Calculations on a surface Ni atom (bonded to 4 Si, and to Cl and W of the adsorbate; 0.3 Å above the adsorbate-free surface's top heavy atom) beside reacted WCl5 (split into Cl4W (on Ni and Si) and Cl (on Si)) on bare, unpassivated NiSi(010) (space group No. 62, Pnma setting, b shortest) (coverage 0.89 per nm²) with r2SCAN+rVV10 (remark: the thin slab distorts; the surface is metastable, as it has a lower form; other products may be lower) yield a shortest Ni–Si bond length of 2.24 Å, a distance from Ni to its farthest bonded Si neighbor of 2.38 Å, a Ni(surface)-Cl(adsorbate) bond distance of 2.29 Å and a Ni(surface)-W(adsorbate) bond distance of 2.83 Å.